Calculated properties

Task: estimate the DFT-r2SCAN result for Hf3Sb (Pm-3n) (on the lattice of Ti3Sb).
Answer: density of electronic states g(E) within roughly 0.2 eV on either side of the Fermi level 0.940 states/eV per atom

Task: estimate the DFT-r2SCAN result for Zr3MoPt2Si3 (Amm2).
Answer: density of electronic states g(E) within roughly 0.2 eV on either side of the Fermi level 0.231 states/eV per atom

Task: estimate the DFT-r2SCAN result for WNbS4 (P-6m2).
Answer: density of electronic states g(E) within roughly 0.2 eV on either side of the Fermi level 0.447 states/eV per atom

Q: What does BLYP give for Pd3Bi (Pmmn)?
A: The density of electronic states g(E) within roughly 0.2 eV on either side of the Fermi level is 0.490 states/eV per atom.

Task: estimate the DFT-r2SCAN result for TiTaNb2W4 (C2/m).
Answer: density of electronic states g(E) within roughly 0.2 eV on either side of the Fermi level 0.957 states/eV per atom

Task: estimate the HSE06+D3(BJ) result for Hf2ZrSe2Te4 (P3m1) (+1.6% uniaxial strain along [11-20]).
Answer: density of electronic states g(E) within roughly 0.2 eV on either side of the Fermi level 0.126 states/eV per atom, strain energy E_s 1.903 meV per atom and longitudinal stress in uniaxial tension (+) or compression (−) 1.471 GPa

Q: What does r²SCAN+SOC give for Sc2AuGa3 (P3m1)?
A: The density of electronic states g(E) within roughly 0.2 eV on either side of the Fermi level is 0.222 states/eV per atom.

Task: estimate the r²SCAN+rVV10 result for NiAs-type TiS (remark: doubtful: the average over energy may be far from the value at the Fermi level itself, and can even change the other way).
Answer: density of electronic states g(E) within roughly 0.2 eV on either side of the Fermi level 0.595 states/eV per atom

Q: What does DFT-HSE06 give for MnP-type NiSi (Pnma)?
A: The density of electronic states g(E) within roughly 0.2 eV on either side of the Fermi level is 0.185 states/eV per atom.

Q: What does DFT-HSE06 give for Al2BiPTe4 (P2/m)?
A: The density of electronic states g(E) within roughly 0.2 eV on either side of the Fermi level is 0.320 states/eV per atom.

Q: What does rev-vdW-DF2 give for ZrRh2Cu (P4/mmm)?
A: The density of electronic states g(E) within roughly 0.2 eV on either side of the Fermi level is 0.902 states/eV per atom and the average Fermi velocity is 2.889 10⁵ m/s.

Q: What does DFT-HSE06 give for Ca3AgIn2 (P4/mmm) (remark: doubtful)?
A: The density of electronic states g(E) within roughly 0.2 eV on either side of the Fermi level is 0.405 states/eV per atom.